Calculated properties

Calculations on ZnCrSe2 in P-4m2 with HSEsol yield a calculated bandgap of 0.00 eV.

Calculations on stannite Cu$_2$ZnSiTe$_4$ (temperature: 300) with DFT (r2SCAN) yield a c-axis κ$_{lat}$ at 300 K from first-principles Boltzmann transport (r²SCAN) of 7.32 W/(m K).

With DFT (r2SCAN), we obtain for OsPtAl2 in P4/mmm a ρ of 13.31 g/cc, a formation energy with respect to competing phases of -16 meV/atom, an E$_{coh}$ of 6.09 eV per atom and an electronic density of states at the Fermi level N(E$_F$) of 0.13 per eV per atom.

With DFT (r2SCAN), we obtain for FeCoB2 in Pmc21 (remark: the magnetic order is undecided) a highest magnetic moment on any atom of 1.76 μ_B, a magnetization of 0.00 T, a modulus of the electron spin polarization P(E$_F$) of 0.00 % and an E(lowest non-FM order) − E(FM) of -3 meV per magnetic atom.

Calculations on layered lithium niobite with Meep, on r2SCAN with the gap of HSE06 yield a polarization extinction ratio (PER) of the wire grid at 365 nm of 13.3 dB and a transmittance of the wire-grid polariser at a wavelength of 365 nm of 77 %.

With DFT (r2SCAN), we obtain for MoAlB MAB phase (spin-orbit: if heavy) an e-ph-limited resistivity at 300 K, minimised over current direction of 12.08 μΩ·cm, a ρ$_{max}$/ρ$_{min}$ over crystal directions of 6.47, a phonon contribution to the resistivity at 77 K from Ziman's formula with the r2SCAN functional and any spin-orbit coupling (SOC) correction of 1.80 μΩ·cm, a relative increase in electron-phonon resistivity with temperature at 300 K in r²SCAN (spin-orbit correction included, if any) of 0.439 % per K, a Drude momentum relaxation time of electrons at 300 K in r2SCAN, with any spin-orbit coupling correction included of 23.1 fs and a Drude plasma energy at the r2SCAN level, with any correction for the spin-orbit interaction of 3.14 eV.

With DFT (r2SCAN), we obtain for nickel diphosphide in No. 58 a ΔH$_f$ of -0.43 eV per atom. When NiP2 (C2/c) is measured, the formation enthalpy is -129.3 kJ/mol (298 K, relative to white phosphorus).

Calculations on NaLiCa$_4$Sb$_2$O$_2$ in No. 115 with G0W0 with spin-orbit coupling yield a calculated bandgap of 2.17 eV.

Calculations on La2BiFe3O9 in P3c1 with r2SCAN+U yield a calculated bandgap of 2.64 eV.

Calculations on SrZnSbAs in I4/mmm with r2SCAN+rVV10 yield a ΔH$_f$ of -0.78 eV per atom.

Calculations on the (010) facet of Hf$_5$Zr$_2$N$_2$ in No. 12 with DFT (r2SCAN) yield a WF of 3.40 eV.

With r2SCAN's bands fitted to HSE06's (with spin-orbit coupling), we obtain for Ca$_3$Al$_2$Sb$_4$ in No. 58 (temperature: 900, bands: hse06, carriers: holes, doping: 19) a HSE06+SOC band gap of the bands used of 0.46 eV.